formula  space group  theory  result
RaMn$_{2}$P$_{2}$  No. 139  HSE06  calculated minimum direct energy gap 1.31 eV; calculated energy gap including spin-orbit interaction 1.13 eV
Cs$_{2}$Al$_{2}$O(AsO$_{4}$)$_{2}$  No. 2  r2SCAN  C11 61.8 GPa; C12 13.7 GPa; C13 18.6 GPa; C22 88.4 GPa; C23 16.7 GPa; C33 36.7 GPa
TlNpNbO6  P-31c  r2SCAN  electron effective mass in the ab plane 5.5 m_0
Zr$_{6}$CrAl$_{2}$  No. 189  r2SCAN  bulk modulus B 92 GPa